DFT results

At the r2SCAN+U level, AlIr5V6O24 (Imm2) shows a shear modulus of 55 GPa and a Young's modulus of 141 GPa.

According to DFT-PBEsol, β-molybdenum digermanide (I4/mmm) has a shear modulus of 146 GPa and a Young's modulus of 345 GPa.

At the r2SCAN+U level, Ag3In2V3O12 (Ia-3d) shows a shear modulus of 27 GPa and a Young's modulus of 73 GPa.

At the DFT-r2SCAN level, PtSnS (Pca21) shows a shear modulus of 68 GPa and a Young's modulus of 172 GPa.

At the DFT-r2SCAN level, Hf7Sr2O16 (R-3) shows a shear modulus of 98 GPa and a Young's modulus of 252 GPa.

At the DFT-r2SCAN level, SnGa2ZnN4 (I-42m) shows a shear modulus of 88 GPa and a Young's modulus of 226 GPa.

At the DFT-r2SCAN level, Ga4BeS7 (C2) shows a shear modulus of 34 GPa and a Young's modulus of 83 GPa.

At the DFT-r2SCAN level, Os3RuSi4 (Im-3m) shows a shear modulus of 135 GPa and a Young's modulus of 353 GPa.

According to DFT-r2SCAN, Ti4Hg3CaO12 (Im-3) has a shear modulus of 86 GPa and a Young's modulus of 227 GPa.

According to r2SCAN+U, V2TiO6 (Pmn21) has a shear modulus of 106 GPa and a Young's modulus of 272 GPa.

At the r2SCAN+rVV10 level, TiNb2 (P-3m1) shows a shear modulus of 43 GPa and a Young's modulus of 118 GPa.

At the DFT-r2SCAN level, Pd2BeSi (P21) shows a shear modulus of 72 GPa and a Young's modulus of 191 GPa.

According to DFT-r2SCAN, Ge4Se3S (R3m) has a shear modulus of 20 GPa and a Young's modulus of 50 GPa.

At the r2SCAN+rVV10 level, Na3CaNb4O12 (Pm) shows a shear modulus of 96 GPa and a Young's modulus of 237 GPa.

According to DFT-r2SCAN, Cu3LaSr2O6 (Cmcm) has a shear modulus of 39 GPa and a Young's modulus of 103 GPa.

According to DFT-PBEsol, VTiC2 (I41/amd) has a shear modulus of 217 GPa and a Young's modulus of 525 GPa.

According to DFT-PBEsol, CsCl-type MgLa has a shear modulus of 22 GPa and a Young's modulus of 55 GPa.

At the DFT-r2SCAN level, CuW8Ta5 (P4/mmm) shows a shear modulus of 114 GPa and a Young's modulus of 300 GPa.

At the DFT-r2SCAN level, Ba8Hf7TiO24 (Pm-3m) shows a shear modulus of 110 GPa and a Young's modulus of 272 GPa.

At the r2SCAN+rVV10 level, InAgTeSe (Cc) shows a shear modulus of 13 GPa and a Young's modulus of 36 GPa.

According to DFT-r2SCAN, CaTe (P63/mmc) has a shear modulus of 8 GPa and a Young's modulus of 23 GPa.

According to DFT-r2SCAN, Sn4As3Se (I4/mmm) has a shear modulus of 34 GPa and a Young's modulus of 88 GPa.

At the DFT-r2SCAN level, CaAuSi3 (I4mm) shows a shear modulus of 35 GPa and a Young's modulus of 94 GPa.

At the DFT-r2SCAN level, MgCd3 (Pm-3m) shows a shear modulus of 13 GPa and a Young's modulus of 36 GPa. When MgCd3 (P63/mmc) is measured, the shear modulus is 11 GPa (Voigt average from measured stiffnesses).

At the DFT-r2SCAN level, Sc3Al8Ge (Pmmm) (no spin) shows a shear modulus of 60.8 GPa and a Young's modulus of 149 GPa.

At the DFT-r2SCAN level, Ir2MgSc2Sb2 (R-3m) shows a shear modulus of 31 GPa and a Young's modulus of 84 GPa.

At the r2SCAN+rVV10 level, InNbCl3 (R-3) shows a shear modulus of 9 GPa and a Young's modulus of 23 GPa.

At the DFT-r2SCAN level, Cr5Ge3 (I4/mcm) shows a shear modulus of 53 GPa and a Young's modulus of 130 GPa.

According to r2SCAN+rVV10, VTlCl6 (C2/c) has a shear modulus of 10 GPa and a Young's modulus of 26 GPa.

According to DFT-r2SCAN, Be2B2O5 (Cm) has a shear modulus of 145 GPa and a Young's modulus of 348 GPa.

At the DFT-r2SCAN level, Ba2SrC4N2 (P21/c) shows a shear modulus of 25 GPa and a Young's modulus of 66 GPa.

At the DFT-r2SCAN level, Ir3CsTe8 (C2/m) shows a shear modulus of 13 GPa and a Young's modulus of 32 GPa.